Computed values

PBE0-D3(BJ)/SMD//B3LYP-D4 with 12 explicit outer waters gives the reaction of [Bi(H₂O)₈]³⁺ with NH₂OH in water to yield [Bi(NH₂OH)(H₂O)₇]³⁺ and H₂O (ligand, in any protonation state: hydroxylamine) (remark: the same calculation in ωB97M-V/SMD missed its lab check; the method's mean absolute error on like measurements is 2.2 log units) a log10 of the binding constant at 25 °C of 4.5.
r²SCAN with HSE06 band edges gives W at an interstitial site in Si₂ON₂ in Cmc2₁ (Δμi = 0 for all elements, relative to the elemental phases) (remark: a lower state may be missing; not checked against measurements) a formation energy with Fermi level in mid gap of 7.81 eV and a most stable charge with Fermi level in mid gap of 0.00 e.
PBEsol ΔSCF on r²SCAN+rVV10 geometries predicts that a surface Si atom (bonded to Cl and 2 Si, and to C of the adsorbate; 1.7 Å below the adsorbate-free surface's top heavy atom) beside reacted acetone (inserted into a surface Si-Si bond) on Cl-terminated Si(100)-(2×1) (one Cl per dimer atom) (coverage = 0.85/nm2) (remark: other products may be lower) has a core-level Si 2p3/2 binding energy (from the vacuum level of the adsorbate-free surface, calibrated to one measured line) of 105.85 eV and a core-level Si 2p3/2 binding-energy shift (relative to the substrate's own line) of 0.85 eV.
rev-vdW-DF2 gives solid Pt(C10H5F7NO)2 (C10H5F7NO has SMILES [O-]C(=Cc1ccccn1)C(F)(F)C(F)(F)C(F)(F)F) (molecular crystal, space group P21/c, 2 formula units per primitive cell, hypothetical packing copied from the Pd analogue) a mean Pt-O bond length of 2.002 Å, a mean Pt-N bond length of 2.039 Å, a shortest intermolecular F-H contact of 2.41 Å, a shortest intermolecular C-H contact of 2.79 Å, a shortest intermolecular C-C contact of 3.41 Å and a shortest intermolecular Pt-C contact of 3.57 Å.
r²SCAN ΔSCF on r²SCAN+rVV10 geometries predicts that an N atom (in C8H26N4Sn; bonded to 2 C and Sn; one of 2 alike) of reacted Sn(NMe2)4 (turned into C8H26N4Sn (with H2 from the slab, on O)) on α-quartz SiO2(0001) with 9.7 geminal silanols per nm² (coverage 0.70 per nm²) (remark: its lab check passed, but had no case like this; other products may be lower) has a core-level N 1s binding energy (from the vacuum level of the adsorbate-free surface, calibrated to one measured line) of 404.18 eV.
r²SCAN gives a complex of B incorporated on the Si sublattice and a C vacancy in 3C-SiC in F-43m (ground-state structure at each charge state q) (remark: not checked against measurements) a lowest principal value of the elastic dipole (positive if it expands the crystal) (charge +1, Fermi level at the valence band top) of -15.0 eV, a middle principal value of the elastic dipole (positive if it expands the crystal) (charge +1, Fermi level at the valence band top) of -15.0 eV and a highest principal value of the elastic dipole (positive if it expands the crystal) (charge +1, Fermi level at the valence band top) of 2.1 eV.
PBEsol on r²SCAN geometries gives a single interstitial Be atom in a-Al₂O₃ (total cell charge 0, mean over cells of the lowest-energy site) (remark: not checked against measurements; a learned potential made the glass; charge or spin leaves the guest in some cells) a solution energy (against bulk Be) of 0.45 eV and a solution energy (against a free Be atom) of -3.54 eV.
r²SCAN+rVV10 predicts that single Sb atom on freestanding monolayer 1H-MoS₂ with a V_Mo defect (at its energetically most favourable site) has a distance from the sheet's mid-plane of 0.00 Å, a Bader charge of Sb of 1.54 e, a Hirshfeld moment of Sb of 0.03 μB, a net spin moment of 1 μB and a shortest Sb-S distance of 2.49 Å.
ωB97M-V//ωB97X-D3(BJ) predicts that the gas-phase dissociative ionization e⁻ + GaMe2Br → GaMeBr⁺ + CH3 + 2 e⁻ (remark: not checked against measurements) has a thermochemical threshold energy at 0 K of 10.02 eV.
r²SCAN ΔSCF on r²SCAN+rVV10 geometries gives a Si atom (in C2H6ClSi; bonded to 2 C and Cl, and to Ir of the surface) of reacted SiMe2Cl2 (split into C2H6ClSi (on Ir) and Cl (on Ir)) on adsorbate-free Ir(111) (coverage = 0.98/nm2) (remark: not checked against measurements; other products may be lower) a core-level Si 2p3/2 binding-energy shift (relative to Si bonded to 2 C and 2 Cl in gaseous SiMe2Cl2, after adding the adsorbate-free surface's work function) of -2.52 eV, an initial-state part of the Si 2p3/2 shift (relative to Si bonded to 2 C and 2 Cl in gaseous SiMe2Cl2, after adding the adsorbate-free surface's work function) of 0.09 eV and a final-state (screening) part of the Si 2p3/2 shift (relative to Si bonded to 2 C and 2 Cl in gaseous SiMe2Cl2, after adding the adsorbate-free surface's work function) of -2.61 eV.
HSE06 gives TaRh₂ in Pnma (after r2SCAN structural relaxation, unit cell with b < a < c) a ballistic conductance per area (across the (111) plane) of 0.269 ×10¹⁵ S/m².
r²SCAN ΔSCF predicts that an O atom (of a hydroxyl; neighbours Zn at 1.96 Å (which has 5 O), Zn at 2.05 Å (4 O), In at 2.25 Å (5 O); H at 0.976 Å; 0.98 Å from the defect) at interstitial H (charge +1; as a hydroxyl; nearest metals Zn at 2.3 Å, Zn at 2.5 Å, In at 2.7 Å, Zn at 2.7 Å and In at 2.9 Å) in amorphous indium zinc oxide with an atomic In:Zn ratio of 1:1 (remark: a learned potential made the glass; includes a lasting rearrangement of the glass; without the cell's charged background, about 0.2 eV higher per unit of positive charge) has a core-level O 1s binding-energy shift (relative to its element's mean in the defect-free film) of 2.05 eV.
ωB97M-V//ωB97X-D3(BJ) gives the H⁻ + AsH(SH)⁺ ion-pair channel of gas-phase AsH₂(SH) under electron impact (remark: not checked against measurements) a thermochemical threshold energy at 0 K of 10.12 eV.
scalar-relativistic MP2 predicts that a pair of neutral Ti and Pd atoms in vacuum (lowest electronic state found, relative to the separated-atom limit) (remark: not checked against measurements) has an interaction energy (1.3 Å apart) of 23.20 eV, an interaction energy (1.5 Å apart) of 5.761 eV, an interaction energy (1.6 Å apart) of 1.925 eV and an interaction energy (1.8 Å apart) of -1.462 eV.
r²SCAN with spin–orbit coupling gives BaSn₅ in P6/mmm (geometry optimized at the r²SCAN level) a ballistic conductance per area (across the (0001) plane) of 0.226 ×10¹⁵ S/m², a ballistic conductance per area (across the (10-10) plane) of 0.641 ×10¹⁵ S/m², a ballistic conductance per area (across the (11-20) plane) of 0.653 ×10¹⁵ S/m² and a ballistic conductance per area (across the (10-11) plane) of 0.561 ×10¹⁵ S/m².
transition-state theory on rev-vdW-DF2//r²SCAN+rVV10 predicts that the reaction Be (adatom) + In (top layer) → Be (top layer) + In (adatom) (an adatom's exchange into the top layer) on bare InP(110) (1.47 nm² slab cell) (remark: not checked against measurements) has a log10 of the rate constant of crossing the barrier in s⁻¹ (400 °C) of 10.7, a log10 of the rate constant of crossing the barrier in s⁻¹ (550 °C) of 11.1 and a log10 of the rate constant of crossing the barrier in s⁻¹ (700 °C) of 11.4.
r²SCAN+rVV10 gives Ge-doped, O-deficient polar orthorhombic Pca2_1 Hf₀.₅Zr₀.₅O₂ with Ge on 6.25% of cation sites and uncompensated vacancies on 3.12% of O sites (fully relaxed at zero stress, one Hf₁₅Zr₁₅Ge₂O₆₂ special quasirandom structure, uniform switching path that exchanges the polar and spacer layers) a volume per cation site (at the transition state) of 33.70 Å³ and a calculated band gap (at the transition state) of 2.94 eV.
PBEsol predicts that charge-compensated La/Y co-doped polar orthorhombic ZrO₂ (Pca2_1) with La on 6.25% and Y on 6.25% of cation sites and vacancies on 3.12% of O sites (zero stress, single Zr₂₈La₂Y₂O₆₂ SQS, single domain, axis 1 ∥ long axis, axis 3 ∥ P (fluorite reference)) (remark: not checked against measurements; the polar phase is strongly distorted) has an elastic constant C44 of 50 GPa, an elastic constant C55 of 48 GPa and an elastic constant C66 of 68 GPa.
r²SCAN+rVV10 predicts that a vacuum-separated ZrO₂ (011) slab containing 6 cation planes and constructed from the non-centrosymmetric orthorhombic structure (space group Pca2_1) (c-axis polarization, 38 Å² cell, 3 H₂O added to each surface, 1 H⁺ relocated from the positively poled to the negatively poled surface) (remark: not checked against measurements) has a mean bond length of H2O bound to 1 cation (at the polarization's negative face) of 2.43 Å and a mean Bader charge of H2O bound to 1 cation (at the polarization's negative face) of 0.00 e.
transition-state theory on RPBE//r²SCAN+rVV10 gives the etch step *CuBr + *Br → CuBr2(g) (the Cu is an adatom, and takes Br from the terrace) on Cu(111) with 4.6 Br per nm² on its terrace (0.88 nm² cell) (remark: not checked against measurements; the products lie above the transition state; the saddle may be that of another motion) a log10 of the rate constant of crossing the barrier in s⁻¹ (25 °C) of 11.2, a log10 of the rate constant of crossing the barrier in s⁻¹ (250 °C) of 11.8 and a log10 of the rate constant of crossing the barrier in s⁻¹ (600 °C) of 12.1.
r²SCAN+rVV10//rev-vdW-DF2 gives the reaction Mo(PhEt)2* → Mo(PhEt)* + PhEt* on Mo(110) precovered with 9.1 H per nm² (1.75 nm² cell, PhEt: ethylbenzene) (remark: the same calculation in rev-vdW-DF2 missed its lab check on clean surfaces' barriers; the path may rise further; any barrier to entering the layer is left out; only an estimate, as no saddle converged) an energy of the transition state relative to the gas-phase reactant of -1.11 eV.
HSE06 gives Fe incorporated on the Al sublattice in alpha-Al₂O₃ in R-3c (charge -1, spin 2, about C1 symmetry, nucleus: Al with 6 O at 1.82 to 1.99 Å, 3.16 Å from the atom with the most spin) (remark: the isotropic part lacks core polarization) an isotropic ²⁷Al hyperfine coupling a of 1.56 MHz and an axial ²⁷Al hyperfine coupling b (A∥ = a + 2b) of 0.65 MHz.
r²SCAN ΔSCF on r²SCAN+rVV10 geometries gives a surface Ga atom (bonded to 3 O, and to Cl of the adsorbate; 1.9 Å below the adsorbate-free surface's top heavy atom) beside reacted BCl3 (split into BCl2 (on O and Zn) and Cl (on Ga)) on clean amorphous InGaZnO₄ surface (coverage = 0.86/nm2) (remark: its lab check passed, but had no case like this; one small patch, and a learned potential made the glass; its calibration, in a metal, may not carry over; other products may be lower) a core-level Ga 2p3/2 binding energy (from the vacuum level of the adsorbate-free surface, calibrated to one measured line) of 1123.33 eV.
RPBE on rescaled rev-vdW-DF2 geometries gives one Ti atom filling a single Al vacancy 2.1 Å beneath the Al/Ru-terminated (110) facet of RuAl (remark: the same calculation in rev-vdW-DF2 missed its lab check on pure metals) a substitution energy (Ti taken from solid Ti, Al returned to solid Al) of -0.60 eV and a segregation energy (from the like site 4.2 Å deep, negative if this site is favored) of -0.03 eV.
PBEsol on rescaled r²SCAN geometries predicts that phosphorus trapped by the titanium vacancy in TiSi₂ in Fddd (7 Si and 4 Ti around P, after a single Si atom has migrated from its regular site to one normally occupied by Ti) (remark: not checked against measurements; a lower, broken-up form of the interstitial isn't counted) has a binding energy of interstitial P to the vacancy (positive if they attract, without zero-point energy) of 2.58 eV and a binding energy of interstitial P to the vacancy (positive if they attract, with zero-point energy from r2SCAN) of 2.59 eV.
LAK on r²SCAN geometries predicts that a Ga atom (bonded to 5 O at 1.88 to 1.99 Å) in amorphous Ga₂O₃ (pristine structure from quench run 2) (remark: such values missed their lab check; a learned potential made the glass) has a quadrupole coupling C_Q of ⁷¹Ga of 6.7 MHz.
r²SCAN+rVV10 predicts that F on N's site in h-BN in P63/mmc has a Bader charge of the F atom (defect charge +2) of -0.87 e, a Bader charge of the F atom (defect charge 0) of -0.89 e and a Bader charge of the F atom (defect charge -1) of -0.90 e.
rev-vdW-DF2 predicts that C2H5 adsorbed on Al/Sc-terminated Al3Sc(111) precovered with 13.8 Al per nm² (1.16 nm² cell) has a shortest bond from adsorbate C to surface Al of 2.04 Å, a C-H bond length within the adsorbate of 1.10 Å and a C-C bond length within the adsorbate of 1.53 Å.
ωB97M-V//ωB97X-D3(BJ) gives the gas-phase dissociation GeMe3(NCO)⁺ → GeMe3 + NCO⁺ (remark: not checked against measurements) a dissociation energy at 0 K of 6.70 eV.
PBEsol ΔSCF on r²SCAN+rVV10 geometries predicts that a surface N atom (bonded to 2 Si, and to Si of the adsorbate; 0.2 Å below the adsorbate-free surface's top heavy atom) beside reacted SiH4 (split into SiH3 (on N and Si) and H (on Si)) on bare β-Si3N4(0001) (coverage 0.67 per nm²) (remark: its lab check passed, but had no case like this; the surface is metastable, as it has a lower form; other products may be lower) has a core-level N 1s binding energy (from the vacuum level of the adsorbate-free surface, calibrated to one measured line) of 403.73 eV and a core-level N 1s binding-energy shift (relative to the substrate's own line) of 0.92 eV.
DD-r²SCAN gives an oxygen divacancy in ZnO (net spin moment: 1 μB for charge +1, 0 μB for charge 0) (remark: one charge is never the lowest (negative U); the pair isn't bound at some charges; such values missed their lab check) a relaxation energy (charge +1, from the geometry of charge 0) of 1.00 eV, a Huang Rhys factor (charge +1, from the geometry of charge 0) of 56, an effective phonon energy (charge +1, along the +1/0 configuration coordinate) of 15 meV, a relaxation energy (charge 0, from the geometry of charge +1) of 1.07 eV, a Huang Rhys factor (charge 0, from the geometry of charge +1) of 48 and an effective phonon energy (charge 0, along the +1/0 configuration coordinate) of 19 meV.
rev-vdW-DF2 on r²SCAN+rVV10 geometries gives one He atom in a-SiC:H with 42 at.% H (modeled as Si₄₀C₄₄H₆₀) (passing through the bottleneck of one cell (ring of 14 Si and 14 C), centred 1.23 Å from the nearest atom of the undeformed glass, tightest contact He to H at 1.78 Å) (remark: not checked against measurements; the glass is a bond-switching model) a barrier to permeation (highest point of the easiest path through the glass, relative to the free gas) of 0.63 eV and a barrier to diffusion (highest point of the easiest path through the glass, relative to the lowest site) of 0.65 eV.